Relaxed structures from a DFT study of these cases:
- an O vacancy with added 2 H near the interface of Si4O5N2 on Si(001)
- an O vacancy near the interface of Si4O5N2 on Si(001)

They can include metastable forms and reference structures, such as a clean host or a free molecule. Learned potentials proposed many of the starting structures, and made any amorphous part.

A periodic cell (H8N22O53Si154, charge +2), relaxed in r2SCAN:
237
Lattice="11.5491 0 0 0 11.5491 0 -0.5436 -0.5228 28.8671" pbc="T T T"
O 10.86 7.328 0.109
O 3.322 11.32 0.325
O 0.413 11.363 0.271
H 8.214 7.176 0.45
Si 9.29 3.826 0.53
Si 10.325 11.461 0.458
Si 2.184 3.573 0.645
Si 4.515 7.529 0.646
Si 4.963 11.269 0.617
H 5.08 6.041 0.653
Si 5.2 3.392 0.782
Si 2.222 7.56 1.018
Si 1.858 11.361 1.103
Si 9.754 7.498 1.275
Si 9.565 1.799 1.803
O 5.601 8.017 1.755
Si 1.771 5.505 2.031
Si 9.574 9.678 1.992
Si 5.496 1.533 2.094
Si 1.851 1.834 2.216
Si 5.525 5.237 2.179
Si 9.423 5.456 2.253
Si 5.564 9.622 2.262
Si 1.836 9.432 2.366
Si 7.588 1.726 3.251
Si 11.368 1.863 3.4
Si 7.621 9.638 3.405
Si 11.43 5.542 3.487
Si 3.628 5.583 3.512
Si 7.463 5.633 3.485
Si 11.376 9.461 3.539
Si 3.713 1.73 3.61
Si 3.719 9.544 3.717
Si 7.584 -0.061 4.815
Si 11.379 -0.085 4.791
Si 7.517 3.629 4.753
Si 11.367 7.503 4.839
Si 7.524 7.633 4.758
Si 3.723 3.677 4.911
Si 11.396 3.674 4.888
Si 3.712 7.522 4.893
Si 3.669 11.441 5.023
Si 1.698 -0.113 6.242
Si 9.484 -0.103 6.19
Si 1.771 3.688 6.247
Si 5.658 3.68 6.225
Si 9.433 3.699 6.187
Si 1.749 7.534 6.207
Si 9.431 7.538 6.176
Si 5.648 7.559 6.21
Si 5.666 11.428 6.223
Si 1.724 9.485 7.541
Si 9.456 9.493 7.528
Si 1.75 1.777 7.613
Si 5.637 1.767 7.598
Si 9.461 1.786 7.582
Si 1.758 5.628 7.594
Si 5.662 5.627 7.57
Si 9.433 5.628 7.564
Si 5.626 9.491 7.566
Si 3.695 1.755 8.932
Si 3.709 5.635 8.931
Si 11.368 5.632 8.943
Si 3.658 9.501 8.883
Si 7.547 9.495 8.923
Si 11.373 9.494 8.912
Si -0.167 1.781 8.958
Si 7.544 1.76 8.954
Si 7.544 5.632 8.967
Si -0.163 -0.155 10.32
Si 3.668 -0.164 10.296
Si 7.529 -0.156 10.333
Si -0.164 3.693 10.303
Si 3.694 3.678 10.272
Si 7.529 3.681 10.288
Si -0.164 7.593 10.281
Si 3.669 7.6 10.265
Si 7.539 7.587 10.292
Si 9.445 3.644 11.626
Si 1.779 3.659 11.646
Si 5.605 3.687 11.641
Si 9.471 7.612 11.638
Si 5.59 7.665 11.621
Si 1.772 -0.165 11.698
Si 5.571 -0.157 11.675
Si 9.464 -0.149 11.69
Si 1.755 7.564 11.664
Si 9.486 5.617 12.848
Si 5.54 5.698 12.856
Si 5.565 1.761 13.028
Si 1.757 5.59 12.97
Si 1.751 1.759 13.072
Si 9.447 1.763 13.067
Si 1.808 9.467 13.088
Si 5.618 9.528 13.122
Si 9.453 9.5 13.083
Si 7.519 5.777 14.049
Si -0.212 5.438 14.258
Si 3.693 5.676 14.316
Si 7.481 1.725 14.391
Si 3.677 1.815 14.45
Si -0.149 9.423 14.407
Si -0.181 1.712 14.452
Si 3.714 9.465 14.537
Si 7.558 9.632 14.523
Si 7.323 3.86 15.292
Si -0.128 7.366 15.533
Si 7.523 7.553 15.594
Si -0.185 -0.236 15.817
Si 3.735 -0.097 15.831
Si -0.268 3.615 15.847
Si 3.607 3.811 15.756
Si 3.726 7.477 15.877
Si 7.616 -0.01 16.07
Si 9.058 3.856 16.758
Si 5.618 4.449 16.806
Si 9.478 7.086 16.775
Si 5.768 6.803 16.947
Si 1.678 6.881 16.937
Si 1.744 0.179 17.035
H 1.728 1.678 17.044
Si 1.698 4.375 17.076
Si 5.574 -0.041 17.332
N 9.27 5.431 17.411
Si 9.674 -0.038 17.48
O 8.294 2.762 17.795
O 1.36 7.845 18.237
O 5.352 10.112 18.231
O 6.031 3.959 18.354
N 9.757 7.634 18.417
O 10.235 1.12 18.533
N 5.643 1.345 18.452
O 6.255 6.984 18.51
O 9.461 10.237 18.466
Si 6.891 2.605 18.623
O 1.975 3.714 18.562
Si 9.68 6.007 18.945
Si 1.833 -0.052 19.371
Si 9.371 8.938 19.422
O 11.109 5.434 19.456
N 3.547 -0.104 19.638
O 3.4 8.666 19.585
Si 4.413 9.938 19.572
Si 1.79 8.374 19.696
Si 4.527 1.32 19.811
Si 7.112 7.069 19.882
Si 10.855 1.326 20.037
N 1.032 1.489 19.961
Si 1.909 3.039 20.039
N 7.783 8.666 20.018
O 7.386 2.331 20.133
N 8.458 5.926 20.122
N 1.167 9.992 20.061
N 3.469 2.526 20.59
O 1.329 7.101 20.688
O 7.544 -0.297 20.814
Si 0.426 5.697 20.808
O 10.348 9.026 20.769
O 5.398 9.702 20.836
O 10.587 0.002 20.92
O 10.128 2.509 20.889
H 6.133 6.841 20.946
O 1.306 4.296 20.984
Si 7.004 9.749 21.07
Si 7.03 1.187 21.249
Si -0.126 10.195 21.176
N 5.351 1.158 21.372
Si 8.985 5.635 21.716
N 10.718 5.858 22.019
H 2.878 0.527 22.113
Si 3.859 1.615 22.088
O 8.598 4.156 22.241
Si 9.234 2.672 22.252
O 7.987 1.647 22.472
O 8.088 6.668 22.599
O 7.322 9.273 22.61
O 0.511 10.364 22.676
Si 7.215 7.82 23.304
O 5.622 7.449 23.357
O 10.165 2.462 23.554
O 3.916 2.051 23.671
H 1.304 4.828 23.683
Si 10.936 6.174 23.689
O 10.753 7.764 24.017
Si 0.977 10.89 24.154
H 7.062 4.376 24.282
N 0.838 5.489 24.292
O 3.187 8.108 24.335
O 2.487 -0.082 24.388
O 9.661 5.545 24.51
O 0.026 0.551 24.635
Si 4.667 7.523 24.654
Si 3.544 1.035 24.919
Si 10.463 1.673 24.919
N 7.803 7.74 24.934
N 7.074 4.943 25.122
N 0.834 9.486 25.132
O 4.544 6.015 25.302
Si 8.35 6.075 25.281
Si 10.857 8.76 25.291
O 4.881 0.272 25.441
O 9.744 9.922 25.392
Si 2.154 8.513 25.541
O 9.173 0.939 25.588
N 5.346 8.596 25.827
Si 1.315 5.567 25.938
O 10.98 2.778 25.974
Si 7.025 8.836 26.026
N 7.247 10.547 26.037
Si 5.662 5.108 26.064
O 2.984 1.932 26.158
O 1.773 7.091 26.231
Si 8.879 11.028 26.211
O 2.441 4.481 26.366
Si 5.903 -0.087 26.655
N 5.061 3.647 26.731
O 10.778 7.892 26.66
O 2.922 9.387 26.659
Si 3.359 3.293 26.977
N -0.035 5.262 26.989
N 8.783 6.102 26.96
Si 4.413 9.093 27.162
O 6.457 1.286 27.328
Si -0.4 3.613 27.326
O 6.15 5.976 27.39
Si 10.395 6.495 27.368
O 7.4 8.345 27.568
Si 7.485 6.752 27.806
O 9.225 11.007 27.808
Si 6.068 2.769 27.878
N 5.091 10.51 27.881
O 0.73 2.845 28.181
O 4.312 7.851 28.2
O 9.9 3.61 28.326
O 7.429 3.462 28.433
H 1.218 7.259 28.504
N 3.187 3.112 28.724

A periodic cell (H8N22O53Si154, charge +2), relaxed in r2SCAN:
237
Lattice="11.5491 0 0 0 11.5491 0 -0.5436 -0.5228 28.8671" pbc="T T T"
O 11.262 7.356 0.203
O 0.375 11.383 0.244
O 3.276 11.323 0.297
Si 5.724 7.45 0.407
Si 10.289 11.463 0.481
Si 2.203 3.539 0.628
Si 9.364 3.836 0.564
H 5.386 5.969 0.574
Si 4.913 11.238 0.614
H 7.152 7.761 0.695
Si 5.223 3.358 0.829
Si 1.396 7.504 0.923
Si 9.652 7.504 1.048
Si 1.812 11.35 1.077
Si 9.565 1.799 1.822
O 5.093 7.943 1.825
Si 1.716 5.466 2.019
Si 9.535 9.634 1.972
Si 5.471 1.481 2.114
Si 1.828 1.812 2.212
Si 9.432 5.522 2.206
Si 5.523 5.168 2.277
Si 1.652 9.398 2.304
Si 5.345 9.55 2.267
Si 7.57 1.702 3.248
Si 7.502 9.573 3.314
Si 11.35 1.863 3.417
Si 11.388 5.536 3.505
Si 3.581 5.623 3.486
Si 7.486 5.617 3.486
Si 3.677 1.715 3.612
Si 11.266 9.503 3.571
Si 3.531 9.509 3.706
Si 7.48 7.621 4.744
Si 11.323 -0.069 4.822
Si 7.495 3.604 4.75
Si 11.325 7.514 4.835
Si 7.521 11.424 4.762
Si 3.671 3.688 4.881
Si 11.354 3.673 4.902
Si 3.642 7.518 4.908
Si 3.568 11.42 5.008
Si 1.734 3.688 6.249
Si 5.613 3.68 6.198
Si 9.395 3.683 6.199
Si 1.69 7.53 6.224
Si 9.387 7.532 6.17
Si 5.603 7.55 6.195
Si 5.6 11.394 6.178
Si 9.408 11.427 6.179
Si 1.634 -0.109 6.27
Si 9.419 9.483 7.527
Si 5.585 1.749 7.557
Si 1.711 1.782 7.624
Si 9.405 1.765 7.58
Si 1.717 5.622 7.602
Si 5.62 5.619 7.558
Si 9.392 5.621 7.561
Si 1.685 9.481 7.555
Si 5.588 9.481 7.555
Si 7.487 1.75 8.939
Si 3.664 1.75 8.926
Si 3.675 5.63 8.93
Si 11.327 5.623 8.946
Si 3.628 9.495 8.884
Si 7.509 9.488 8.917
Si 11.334 9.487 8.919
Si 11.335 1.773 8.956
Si 7.503 5.626 8.96
Si -0.191 -0.16 10.323
Si 3.646 -0.168 10.294
Si 7.496 -0.162 10.327
Si 3.669 3.673 10.27
Si 7.491 3.673 10.278
Si 11.348 3.684 10.304
Si -0.193 7.585 10.284
Si 3.645 7.594 10.265
Si 7.509 7.581 10.288
Si 9.41 3.638 11.623
Si 1.752 3.652 11.642
Si 5.578 3.685 11.643
Si 9.442 7.605 11.637
Si 5.566 7.661 11.622
Si 1.75 -0.169 11.696
Si 5.547 -0.161 11.677
Si 9.434 -0.152 11.687
Si 1.732 7.558 11.664
Si 9.463 5.611 12.848
Si 5.524 5.696 12.859
Si 5.552 1.759 13.03
Si 1.742 5.583 12.969
Si 1.737 1.754 13.072
Si 9.429 1.759 13.067
Si 1.795 9.462 13.087
Si 5.603 9.523 13.124
Si 9.434 9.495 13.08
Si 7.502 5.777 14.055
Si -0.227 5.435 14.254
Si 3.682 5.673 14.319
Si 7.469 1.726 14.395
Si -0.162 9.419 14.401
Si -0.194 1.707 14.451
Si 3.666 1.813 14.451
Si 3.703 9.46 14.54
Si 7.546 9.627 14.525
Si 7.322 3.861 15.3
Si -0.132 7.364 15.53
Si 7.52 7.552 15.604
Si -0.182 -0.242 15.816
Si 3.738 -0.1 15.831
Si -0.268 3.613 15.844
Si 3.608 3.81 15.759
Si 3.728 7.474 15.884
Si 7.621 -0.013 16.068
Si 9.066 3.862 16.758
Si 5.62 4.446 16.818
Si 9.483 7.09 16.782
Si 1.678 6.884 16.936
Si 1.749 0.177 17.034
H 1.725 1.676 17.039
Si 5.774 6.8 16.966
Si 1.7 4.376 17.073
Si 5.586 -0.042 17.329
N 9.286 5.433 17.418
Si 9.685 -0.042 17.482
O 8.308 2.761 17.791
O 1.368 7.853 18.235
O 5.373 10.112 18.232
N 5.661 1.343 18.449
O 6.044 3.954 18.363
N 9.776 7.638 18.423
O 10.258 1.119 18.526
O 6.277 6.976 18.527
O 9.469 10.241 18.478
Si 6.908 2.601 18.622
O 1.987 3.716 18.558
Si 9.71 6.009 18.949
Si 1.857 -0.05 19.37
Si 9.392 8.94 19.434
O 11.142 5.442 19.459
N 3.57 -0.103 19.641
O 3.422 8.668 19.573
Si 4.436 9.938 19.572
Si 1.813 8.38 19.691
Si 4.552 1.319 19.81
Si 7.142 7.059 19.897
Si 10.881 1.33 20.027
N 1.06 1.491 19.959
Si 1.937 3.041 20.035
N 7.807 8.659 20.036
O 7.414 2.32 20.127
N 8.495 5.922 20.133
N 1.193 9.995 20.065
N 3.5 2.534 20.584
O 1.368 7.105 20.685
O 7.568 -0.306 20.834
Si 0.467 5.703 20.807
O 10.376 9.036 20.78
O 5.418 9.697 20.839
O 10.612 0.01 20.918
O 10.155 2.518 20.872
O 1.34 4.298 20.984
H 6.168 6.825 20.966
Si 7.023 9.741 21.085
Si -0.097 10.208 21.181
Si 7.06 1.184 21.252
N 5.38 1.16 21.369
Si 9.039 5.637 21.724
N 10.771 5.874 22.027
H 2.9 0.564 22.124
Si 3.897 1.636 22.088
Si 9.274 2.671 22.243
O 8.653 4.159 22.251
O 8.022 1.653 22.468
O 8.161 6.68 22.605
O 7.332 9.264 22.628
O 0.548 10.398 22.68
Si 7.283 7.809 23.326
O 5.707 7.376 23.404
O 10.226 2.443 23.528
O 3.987 2.068 23.672
H 1.311 4.742 23.667
Si 11.006 6.166 23.698
O 10.845 7.744 24.102
Si 1.046 10.918 24.153
N 0.916 5.457 24.266
O 3.296 8.084 24.344
O 2.552 -0.047 24.393
H 7.171 4.364 24.485
O 9.728 5.533 24.506
O 0.096 0.57 24.665
Si 4.774 7.516 24.706
Si 3.629 1.051 24.923
Si 10.511 1.682 24.91
N 7.9 7.759 24.944
N 0.938 9.503 25.116
N 7.206 4.981 25.288
Si 8.479 6.123 25.339
Si 10.966 8.788 25.336
O 4.947 0.257 25.434
O 4.691 6.07 25.486
Si 2.245 8.505 25.525
O 9.833 9.929 25.461
O 9.223 0.944 25.567
N 5.443 8.631 25.83
Si 1.426 5.544 25.899
O 10.98 2.815 25.961
Si 7.121 8.853 26.035
N 7.304 10.569 26.028
O 3.125 1.951 26.184
Si 5.82 5.178 26.246
O 1.841 7.075 26.184
Si 8.927 11.05 26.226
O 2.557 4.476 26.331
Si 5.949 -0.095 26.667
O 10.972 7.968 26.747
O 2.999 9.335 26.681
N 5.162 3.72 26.853
Si 3.458 3.317 27.008
N 0.1 5.253 26.986
N 8.991 6.195 26.985
Si 4.499 9.075 27.17
Si -0.344 3.614 27.325
O 6.474 1.284 27.35
Si 10.602 6.53 27.364
O 6.388 6.046 27.593
O 7.531 8.407 27.559
O 9.204 -0.471 27.829
Si 6.136 2.756 27.949
N 5.124 10.504 27.902
Si 7.804 6.864 28.012
O 0.794 2.807 28.131
O 4.402 7.808 28.192
O 7.517 3.432 28.445
O 9.996 3.661 28.377
H 1.623 7.142 28.542
N 3.228 3.118 28.748

A periodic cell (H8N22O53Si154, charge +1, net moment 1 μB), relaxed in r2SCAN:
237
Lattice="11.5491 0 0 0 11.5491 0 -0.5436 -0.5228 28.8671" pbc="T T T"
H 4.809 6.054 0.054
O 10.903 7.308 0.147
O 0.403 11.33 0.311
O 3.32 11.276 0.351
Si 4.491 7.426 0.476
Si 10.307 11.417 0.494
Si 2.204 3.582 0.637
Si 9.309 3.843 0.56
Si 4.972 11.223 0.622
Si 5.218 3.424 0.774
Si 9.469 7.454 0.996
Si 2.229 7.583 0.999
Si 1.855 11.332 1.123
O 5.567 7.864 1.644
Si 9.568 1.786 1.814
Si 1.774 5.53 2.027
Si 9.555 9.57 1.97
Si 5.491 1.52 2.065
Si 1.851 1.829 2.215
Si 9.405 5.521 2.226
Si 5.551 9.453 2.181
Si 1.812 9.398 2.387
Si 5.571 4.891 2.567
Si 7.589 1.719 3.257
Si 11.368 1.852 3.403
Si 11.409 5.54 3.447
Si 7.596 9.582 3.363
H 5.611 3.683 3.465
Si 11.336 9.445 3.522
Si 3.713 1.725 3.604
Si 3.572 5.562 3.562
Si 7.547 5.599 3.575
Si 3.726 9.488 3.683
Si 7.573 3.607 4.816
Si 11.366 7.486 4.83
Si 7.541 7.617 4.775
Si 7.567 11.444 4.778
Si 11.372 11.436 4.785
Si 11.39 3.678 4.883
Si 3.697 7.498 4.91
Si 3.666 3.662 4.952
Si 3.678 11.401 4.986
Si 9.463 3.647 6.229
Si 5.651 3.663 6.221
Si 1.736 7.517 6.213
Si 5.649 7.536 6.208
Si 9.441 7.522 6.186
Si 1.702 11.404 6.221
Si 5.663 11.409 6.207
Si 9.467 11.414 6.173
Si 1.738 3.645 6.278
Si 1.722 9.465 7.544
Si 9.463 9.474 7.53
Si 1.734 1.731 7.621
Si 9.474 1.736 7.599
Si 5.629 1.75 7.589
Si 1.747 5.604 7.598
Si 5.653 5.605 7.571
Si 9.441 5.601 7.568
Si 5.623 9.473 7.556
Si 3.689 1.732 8.926
Si 7.539 1.737 8.946
Si 3.703 5.619 8.928
Si 3.66 9.485 8.88
Si 7.544 9.479 8.915
Si 11.372 9.481 8.919
Si -0.168 1.727 8.977
Si 7.543 5.616 8.959
Si 11.366 5.617 8.952
Si -0.16 -0.187 10.344
Si 3.667 -0.181 10.295
Si 7.527 -0.173 10.328
Si -0.164 3.666 10.294
Si 3.688 3.66 10.264
Si 7.526 3.663 10.276
Si -0.163 7.577 10.283
Si 3.666 7.584 10.26
Si 7.537 7.571 10.283
Si 1.776 3.643 11.642
Si 9.444 3.627 11.616
Si 5.602 3.673 11.632
Si 9.468 7.601 11.633
Si 5.589 7.651 11.616
Si 1.776 -0.185 11.708
Si 5.571 -0.172 11.673
Si 9.458 -0.168 11.692
Si 1.755 7.554 11.665
Si 9.485 5.602 12.836
Si 5.536 5.684 12.848
Si 5.565 1.751 13.022
Si 1.758 5.577 12.962
Si 1.752 1.746 13.069
Si 9.446 1.749 13.059
Si 1.812 9.45 13.095
Si 5.618 9.513 13.118
Si 9.45 9.485 13.083
Si 7.52 5.766 14.042
Si -0.213 5.431 14.251
Si 3.694 5.667 14.314
Si -0.182 1.702 14.449
Si 7.483 1.718 14.388
Si 3.677 1.806 14.448
Si -0.151 9.415 14.408
Si 3.718 9.454 14.54
Si 7.557 9.62 14.523
Si 7.324 3.853 15.287
Si -0.125 7.356 15.529
Si 7.527 7.542 15.587
Si -0.183 -0.242 15.815
Si 3.735 -0.105 15.828
Si -0.264 3.609 15.838
Si 3.61 3.803 15.752
Si 3.732 7.469 15.878
Si 7.619 -0.018 16.064
Si 9.062 3.855 16.756
Si 5.621 4.444 16.804
Si 9.483 7.08 16.779
Si 1.68 6.88 16.938
Si 1.746 0.174 17.036
H 1.727 1.673 17.033
Si 5.777 6.797 16.95
Si 1.7 4.37 17.074
Si 5.577 -0.042 17.327
N 9.279 5.426 17.412
Si 9.681 -0.038 17.484
O 8.296 2.758 17.782
O 1.361 7.851 18.23
O 5.355 10.11 18.219
O 6.039 3.956 18.349
N 5.645 1.345 18.44
N 9.763 7.633 18.414
O 10.239 1.128 18.527
O 6.275 6.977 18.505
O 9.47 10.235 18.462
Si 6.896 2.6 18.617
O 1.976 3.707 18.555
Si 9.688 6.006 18.951
Si 1.837 -0.051 19.374
Si 9.377 8.937 19.425
O 11.121 5.439 19.454
N 3.553 -0.102 19.624
O 3.403 8.668 19.568
Si 4.418 9.939 19.564
Si 1.794 8.377 19.693
Si 4.533 1.322 19.805
Si 7.123 7.065 19.888
Si 10.856 1.331 20.038
N 1.035 1.489 19.959
Si 1.914 3.04 20.039
N 7.788 8.667 20.012
O 7.399 2.326 20.12
N 8.468 5.925 20.123
N 1.172 9.993 20.057
N 3.476 2.529 20.578
O 1.341 7.102 20.678
O 7.548 -0.296 20.798
Si 0.43 5.702 20.815
O 10.36 9.026 20.765
O 5.403 9.704 20.823
O 10.578 -0.004 20.896
O 10.137 2.511 20.895
H 6.128 6.838 20.935
O 1.313 4.298 20.976
Si 7.009 9.751 21.069
Si 7.042 1.188 21.244
Si -0.121 10.204 21.179
N 5.362 1.164 21.357
Si 8.996 5.65 21.73
N 10.73 5.875 22.022
H 2.898 0.531 22.1
Si 3.873 1.624 22.085
O 8.604 4.163 22.228
Si 9.242 2.682 22.264
O 7.996 1.65 22.463
O 8.088 6.703 22.564
O 7.32 9.287 22.604
O 0.522 10.412 22.663
Si 7.223 7.834 23.317
O 5.635 7.447 23.356
O 10.166 2.473 23.564
O 3.935 2.073 23.653
H 1.279 4.808 23.712
Si 10.942 6.193 23.704
O 10.761 7.78 24.035
Si 0.986 10.924 24.156
H 7.042 4.431 24.332
N 0.852 5.516 24.296
O 3.208 8.11 24.309
O 2.492 -0.034 24.371
O 9.644 5.561 24.468
O 0.035 0.582 24.638
Si 4.692 7.547 24.667
Si 3.566 1.063 24.917
Si 10.468 1.699 24.945
N 7.823 7.776 24.924
N 0.848 9.505 25.098
N 7.098 4.991 25.172
Si 8.377 6.117 25.314
Si 10.877 8.78 25.314
O 4.901 0.293 25.418
O 4.591 6.072 25.377
O 9.768 9.946 25.415
Si 2.177 8.541 25.51
O 9.189 0.955 25.611
N 5.361 8.658 25.797
Si 1.341 5.598 25.948
O 10.975 2.817 25.985
Si 7.04 8.857 26.034
N 7.262 10.578 26.031
O 3.023 1.976 26.144
Si 5.721 5.189 26.162
O 1.808 7.125 26.218
Si 8.89 11.042 26.238
O 2.473 4.511 26.353
Si 5.92 -0.056 26.648
O 2.938 9.477 26.575
O 10.852 7.929 26.687
N 5.094 3.704 26.757
N 8.845 6.171 26.947
Si 3.396 3.334 26.979
N 0.002 5.288 26.996
Si 4.41 9.157 27.124
O 6.469 1.324 27.302
Si -0.385 3.648 27.345
Si 10.441 6.532 27.408
O 6.256 6.034 27.47
O 7.416 8.393 27.556
O 9.233 11.02 27.832
Si 6.094 2.798 27.886
N 5.087 10.559 27.867
Si 7.606 6.812 27.955
O 0.753 2.856 28.171
O 4.248 7.951 28.16
O 7.473 3.449 28.43
O 9.939 3.637 28.372
H 1.141 7.304 28.522
N 3.202 3.106 28.716

A periodic cell (H8N22O53Si154, charge +1, net moment 1 μB), relaxed in r2SCAN:
237
Lattice="11.5491 0 0 0 11.5491 0 -0.5436 -0.5228 28.8671" pbc="T T T"
O 10.885 7.285 0.146
O 0.409 11.346 0.299
Si 4.338 7.438 0.356
O 3.335 11.284 0.355
Si 10.311 11.421 0.487
Si 9.274 3.845 0.556
Si 4.98 11.233 0.616
Si 5.17 3.209 0.688
Si 2.173 3.593 0.659
Si 9.456 7.459 1
Si 2.132 7.635 0.976
Si 1.858 11.356 1.123
H 5.652 4.649 1.335
O 5.456 7.642 1.678
Si 9.574 1.795 1.795
Si 1.793 5.559 2.016
Si 9.563 9.577 1.956
Si 5.489 1.477 2.14
Si 1.847 1.841 2.22
Si 9.399 5.527 2.224
Si 5.541 9.451 2.196
Si 5.616 5.975 2.395
Si 1.798 9.437 2.39
Si 7.6 1.722 3.252
Si 11.361 1.86 3.402
Si 11.414 5.566 3.443
Si 7.605 9.553 3.357
Si 3.622 5.609 3.548
Si 11.328 9.459 3.532
Si 3.697 1.722 3.627
Si 7.555 5.653 3.622
Si 3.718 9.476 3.687
Si 7.514 3.615 4.781
Si 11.367 7.505 4.833
Si 7.577 7.646 4.848
Si 7.553 11.438 4.765
Si 11.364 11.453 4.783
Si 3.724 3.688 4.907
Si 11.391 3.698 4.858
Si 3.683 7.512 4.95
Si 3.676 11.396 4.992
Si 1.763 3.685 6.228
Si 5.65 3.673 6.235
Si 9.441 3.689 6.184
Si 1.72 7.543 6.237
Si 5.65 7.554 6.232
Si 9.476 7.558 6.232
Si 1.696 11.415 6.219
Si 5.661 11.41 6.21
Si 9.46 11.427 6.165
Si 1.748 1.766 7.587
Si 5.628 1.752 7.59
Si 9.455 1.771 7.567
Si 1.751 5.617 7.594
Si 5.657 5.619 7.582
Si 9.436 5.617 7.572
Si 1.713 9.492 7.558
Si 5.624 9.489 7.577
Si 9.471 9.511 7.556
Si 3.685 1.746 8.922
Si -0.167 1.761 8.942
Si 7.54 1.754 8.944
Si 3.701 5.629 8.934
Si 3.654 9.501 8.889
Si 7.547 9.495 8.93
Si 11.376 9.508 8.941
Si 7.545 5.626 8.971
Si 11.368 5.62 8.95
Si 3.664 -0.164 10.299
Si 7.528 -0.155 10.335
Si -0.159 -0.147 10.339
Si -0.166 3.675 10.295
Si 3.689 3.669 10.268
Si 7.526 3.672 10.285
Si -0.165 7.588 10.284
Si 3.664 7.597 10.266
Si 7.538 7.584 10.294
Si 9.444 3.635 11.621
Si 1.776 3.65 11.643
Si 5.601 3.681 11.637
Si 9.47 7.608 11.639
Si 5.587 7.662 11.62
Si 1.775 -0.163 11.709
Si 5.569 -0.156 11.675
Si 9.461 -0.148 11.695
Si 1.753 7.561 11.667
Si 9.484 5.609 12.843
Si 5.538 5.694 12.853
Si 5.564 1.76 13.03
Si 1.756 5.583 12.967
Si 1.752 1.759 13.079
Si 9.445 1.762 13.07
Si 1.807 9.464 13.091
Si 5.617 9.526 13.12
Si 9.452 9.498 13.083
Si 7.518 5.773 14.044
Si -0.214 5.436 14.254
Si 3.693 5.672 14.314
Si 7.48 1.726 14.392
Si -0.15 9.422 14.407
Si -0.183 1.711 14.453
Si 3.678 1.816 14.453
Si 3.715 9.462 14.537
Si 7.558 9.629 14.521
Si 7.324 3.86 15.292
Si -0.129 7.363 15.53
Si 7.525 7.55 15.59
Si -0.186 -0.236 15.818
Si 3.735 -0.099 15.828
Si -0.268 3.615 15.845
Si 3.609 3.811 15.758
Si 3.728 7.475 15.877
Si 7.618 -0.013 16.067
Si 9.061 3.859 16.755
Si 5.62 4.449 16.808
Si 9.481 7.086 16.776
Si 5.773 6.802 16.947
Si 1.678 6.882 16.933
Si 1.744 0.179 17.033
H 1.729 1.678 17.041
Si 1.697 4.377 17.072
Si 5.577 -0.04 17.324
N 9.276 5.431 17.412
Si 9.676 -0.037 17.482
O 8.298 2.762 17.788
O 1.359 7.847 18.232
O 5.356 10.112 18.221
N 5.646 1.347 18.441
O 6.037 3.959 18.355
N 9.761 7.636 18.416
O 10.237 1.122 18.534
O 6.266 6.983 18.507
O 9.463 10.238 18.466
Si 6.896 2.604 18.617
O 1.972 3.716 18.558
Si 9.685 6.008 18.947
Si 1.835 -0.05 19.367
Si 9.373 8.938 19.423
O 11.116 5.438 19.457
N 3.551 -0.101 19.625
O 3.401 8.668 19.571
Si 4.415 9.94 19.561
Si 1.792 8.377 19.691
Si 4.532 1.322 19.8
Si 7.119 7.066 19.884
Si 10.857 1.327 20.039
N 1.035 1.491 19.959
Si 1.911 3.042 20.035
N 7.785 8.666 20.016
O 7.396 2.326 20.123
N 8.464 5.924 20.122
N 1.171 9.993 20.055
N 3.474 2.53 20.575
O 1.336 7.104 20.683
O 7.546 -0.298 20.809
Si 0.428 5.702 20.813
O 10.355 9.026 20.766
O 5.398 9.705 20.824
O 10.588 -0.001 20.914
O 10.135 2.509 20.894
H 6.129 6.839 20.938
O 1.311 4.299 20.98
Si 7.003 9.748 21.068
Si 7.038 1.187 21.244
Si -0.12 10.197 21.176
N 5.357 1.163 21.357
Si 8.991 5.642 21.724
N 10.725 5.869 22.023
H 2.887 0.531 22.096
Si 3.866 1.622 22.074
O 8.604 4.157 22.232
Si 9.241 2.676 22.261
O 7.993 1.648 22.466
O 8.081 6.685 22.572
O 7.306 9.275 22.605
O 0.525 10.374 22.667
Si 7.215 7.822 23.31
O 5.625 7.432 23.368
O 3.923 2.066 23.648
O 10.172 2.464 23.559
H 1.304 4.84 23.701
Si 10.932 6.182 23.702
O 10.755 7.77 24.035
Si 0.994 10.895 24.15
H 7.017 4.422 24.346
N 0.84 5.508 24.304
O 3.203 8.104 24.331
O 2.505 -0.071 24.369
O 9.639 5.551 24.48
O 0.051 0.564 24.622
Si 4.688 7.545 24.679
Si 3.566 1.044 24.899
Si 10.488 1.684 24.93
N 7.815 7.762 24.92
N 0.854 9.486 25.115
N 7.082 4.981 25.187
Si 8.365 6.107 25.313
Si 10.878 8.764 25.313
O 4.909 0.281 25.394
O 4.579 6.077 25.406
O 9.776 9.934 25.411
Si 2.173 8.517 25.536
O 9.211 0.945 25.604
N 5.36 8.665 25.803
O 11.015 2.793 25.973
Si 1.322 5.576 25.954
Si 7.047 8.85 26.025
N 7.277 10.565 26.007
O 3.024 1.945 26.138
Si 5.709 5.184 26.179
O 1.818 7.094 26.247
Si 8.903 11.035 26.228
O 2.446 4.479 26.359
Si 5.95 -0.048 26.607
O 2.933 9.431 26.626
O 10.846 7.911 26.686
N 5.074 3.697 26.763
N 8.823 6.168 26.948
Si 3.377 3.306 26.97
N -0.022 5.271 26.998
Si 4.434 9.194 27.127
O 6.563 1.337 27.188
Si -0.425 3.632 27.337
Si 10.421 6.518 27.405
O 6.235 6.028 27.493
O 7.409 8.392 27.551
Si 6.079 2.744 27.843
O 9.232 11.008 27.825
N 5.1 10.609 27.858
Si 7.592 6.812 27.958
O 0.672 2.861 28.233
O 9.827 3.611 28.275
O 4.371 8.051 28.257
O 7.369 3.455 28.519
H 1.047 7.365 28.502
N 3.159 3.05 28.704
H 4.054 5.573 28.681
